{"formula": "IrCo12Ga3", "sg": "P4/mmm", "xc": "SevenNet-0 (machine-learned potential)", "volume per atom [Å3/atom]": 11.5}
{"formula": "Ti2IrPtNi2Al2", "sg": "P-4m2", "xc": "BLYP", "electronic density of states near the Fermi level (within about 0.2 eV) [states/eV per atom]": 0.845}
{"formula": "BaAg2GeSe3S", "sg": "Cm", "case": "+1.5% biaxial strain in the (010) plane", "xc": "DFT (r2SCAN)", "volume per atom [Å3/atom]": 26.6}
{"formula": "ZrV5Cr2", "sg": "I4/mmm", "xc": "DFT (r2SCAN)", "electronic density of states near the Fermi level (within about 0.2 eV) [states/eV per atom]": 1.562, "c11 [GPa]": 267.7, "c12 [GPa]": 142.5, "c13 [GPa]": 136.9, "c33 [GPa]": 260.3, "c44 [GPa]": -4.68}